crystal	space group	system	theory	remark	result
TlAg(SeO4)2	C2/m	(10-1) surface	r2SCAN meta-GGA	-	IP 7.22 eV
monoclinic YSbO4	P21/c	-	r2SCAN meta-GGA	-	density ρ 6.07 g cm⁻³; decomposition energy (negative if stable) -62 meV/atom; atomization energy per atom 5.60 eV/atom
cubic SrSc2Se4	Fd-3m	-	a thermal average over PBEsol's bands (fitted to HSE06's, with spin-orbit coupling)	-	hole transport effective mass m*σ from HSE06 bands 2.148 m_e
LiMgAlMo3O12	P-1	-	r2SCAN with independent particles and HSE06's gap	-	V-number 31.9; polarization-dependent absorption edge shift 0.18 eV; high-frequency dielectric constant ε∞ in the independent-particle approximation 3.59; photovoltaic efficiency limit for an absorber thickness of 500 nm 0.0 %; absorption coefficient at 589 nm 0.00 per μm
trigonal MnHfCl6	P-31c	temperature: 300	Boltzmann equation in PET-OMat, on a structure that the potential relaxed and DFT didn't	without scattering by spins	direction-averaged lattice thermal conductivity at 300 K from the phonon BTE with a machine-learning interatomic potential 1.33 W/(m·K); lattice thermal conductivity (LTC) along the highest-LTC direction, MLFF-based BTE, 300 K 1.89 W/(m·K); average isotopically pure lattice thermal conductivity at 300 K (BTE, machine-learning potential) 1.34 W/(m·K)
hexagonal Mg2Ni3Zn(11-21) slab	P63/mmc	spin-unpolarized	r2SCAN meta-GGA	-	surface energy γ 1.68 J m-2
double perovskite LiBa2ReO6	-	-	a learned potential, at 300 K with vibrations, on a structure that the potential relaxed and DFT didn't	-	volume at 300 K from a machine-learned potential including vibrational effects 13.36 Å³ per atom
Pd4Pt5	I4/mmm	-	r2SCAN+rVV10	-	G 67 GPa; Young's modulus E 183 GPa